Calculated properties

Task: estimate the r²SCAN + transition-state theory with a kT/h prefactor result for a near-interface oxygen vacancy in the Al2O3/As-terminated In0.5Ga0.5As(001) stack (1.8 Å into the amorphous Al2O3 from interface 1, the upper As-terminated (001) face of In0.5Ga0.5As against Al2O3, total charge +2, reaction: H in the O vacancy + H on a nearby anion → the vacancy + H2) (remark: one path at one site in one model; the H2 is bound to the site; not checked against measurements).
Answer: log10 of the reverse-reaction rate per second with zero-point vibrational energy correction, 125 °C 9.0 and log10 of the reverse-reaction rate per second with zero-point vibrational energy correction, 400 °C 10.8

Q: What does DFT-r2SCAN give for an O atom (bonded to 2 In and 2 Zn; 4.00 Å from the defect) at interstitial H (charge -1; as a hydroxyl; nearest metals Zn at 2.3 Å, Zn at 2.5 Å, In at 2.6 Å, In at 2.6 Å and In at 2.8 Å) in amorphous indium zinc oxide with an atomic In:Zn ratio of 1:2 (remark: not checked against measurements; a learned potential made the glass; it may ionize in a larger cell; metals trap two of the electrons, and in HSE06 such forms are almost never as stable as charge +1; includes a lasting rearrangement of the glass; without the cell's charged background, about 0.2 eV higher per unit of positive charge; with the core hole its sign may differ)?
A: The initial-state ΔBE(O 1s) vs. the O mean in the defect-free film is 0.11 eV and the O 1s BE shift (initial state only, same atom, defective minus pristine) is 0.27 eV.